Calculated properties

compound; system; theory; remark; result
melt-quenched amorphous InGaZnO₄ (quench rate 270 K/ps); "In atom (bonded to 5 O; 2.82 Å from the defect) at interstitial H (charge -1; as a hydroxyl; nearest metals Ga at 2.4 Å, In at 2.5 Å, Zn at 2.5 Å, In at 2.8 Å and In at 2.8 Å)"; DFT-r2SCAN; "such values missed their lab check, which had only other elements; a learned potential made the glass; metals trap two of the electrons, and in HSE06 such forms are almost never as stable as charge +1; includes a lasting rearrangement of the glass"; "¹¹⁵In quadrupolar coupling constant C_Q 247 MHz; ηQ 0.86"
amorphous In-Ga-Zn-O (In:Ga:Zn = 5:1:3); "In atom (neighbours O at 2.11, 2.14, 2.21, 2.25 and 2.27 Å; H at 2.00 Å; nearest metal Ga at 3.19 Å; 2.0 Å from the defect) at interstitial H (charge -1; as H on metal; nearest metals In at 2.0 Å, In at 2.1 Å, In at 2.3 Å, Zn at 2.8 Å and Ga at 3.4 Å)"; LAK on r2SCAN geometries; "such values missed their lab check, which had only other elements; a learned potential made the glass; usually not the lowest form at this charge"; "¹¹⁵In quadrupolar coupling constant C_Q 181 MHz; ηQ 0.42"
amorphous In-Ga-Zn-O (In:Ga:Zn = 4:1:1); "In atom (bonded to 6 O; 2.70 Å from the defect) at interstitial H (charge -1; as a hydroxyl; nearest metals In at 2.3 Å, Zn at 2.4 Å, In at 2.6 Å, In at 2.7 Å and In at 3.4 Å)"; DFT-r2SCAN; "such values missed their lab check, which had only other elements; a learned potential made the glass; it may ionize in a larger cell; metals trap two of the electrons, and in HSE06 such forms are almost never as stable as charge +1; includes a lasting rearrangement of the glass"; "¹¹⁵In quadrupolar coupling constant C_Q 145 MHz; ηQ 0.59"
amorphous In-Ga-Zn-O (In:Ga:Zn = 3:1:1); In atom (bonded to 5 O at 2.09 to 2.30 Å), defect-free, quenched sample 4; HSE06 on r2SCAN geometries; "such values missed their lab check, which had only other elements; a learned potential made the glass"; ¹¹⁵In quadrupolar coupling constant C_Q -172 MHz
amorphous In-Ga-Zn-O (In:Ga:Zn = 4:2:3); "In atom (neighbours O at 2.04, 2.07, 2.11, 2.19 and 2.34 Å; nearest metal Ga at 3.31 Å; 2.31 Å from the defect) at an O vacancy (charge +2; the missing O was bonded to 3 In; nearest metals In at 2.3 Å, In at 2.4 Å, In at 2.7 Å, Ga at 3.0 Å and Zn at 3.1 Å)"; LAK on r2SCAN geometries; "such values missed their lab check, which had only other elements; a learned potential made the glass; includes a lasting rearrangement of the glass"; "¹¹⁵In quadrupolar coupling constant C_Q -358 MHz; ηQ 0.43"
amorphous In-Ga-Zn-O (In:Ga:Zn = 5:1:6); In atom (bonded to 6 O at 2.14 to 2.32 Å), defect-free, quenched sample 4; r2SCAN with semicore states; "such values missed their lab check, which had only other elements; a learned potential made the glass"; ¹¹⁵In quadrupolar coupling constant C_Q -189 MHz
am-In₂O₃; "In atom (bonded to 5 O; 3.90 Å from the defect) at interstitial H (charge +1; as a hydroxyl; nearest metals In at 2.6 Å, In at 2.6 Å, In at 2.6 Å, In at 3.1 Å and In at 3.5 Å)"; DFT-r2SCAN; "such values missed their lab check, which had only other elements; a learned potential made the glass"; "¹¹⁵In quadrupolar coupling constant C_Q 263 MHz; ηQ 0.47"